Simulation summary

W growth on W(110) by thermal ALD, half-cycle A: WOF4, half-cycle B: (CH3)2NNH2, doses: 10 Pa for 2 s then 100 Pa for 10 s, with 5 s purges by a mean-field microkinetic model on RPBE//rev-vdW-DF2 (worse than guessing on published processes) (remark: this model missed its lab check; saturation is unsure, as dense layers rebuild the surface; no growth of W, with solid WC favoured; that may be false, as this functional puts deposition too far uphill) => net per-cycle W growth at 400 °C -0.095 atoms/nm²